Computed values

Within HISS, an As vacancy near the interface of Al2O3 on Ga-terminated GaAs(001) (1.7 Å into the GaAs from interface 1, the upper cation-terminated (001) face of GaAs against Al2O3) (remark: one site in one model; the defect moves or rebonds away from this site; includes a wider rearrangement of the stack; the same calculation in HSE06 missed its lab check) is found to have a defect transition level (-1/-3) above E_V of GaAs of 1.22 eV.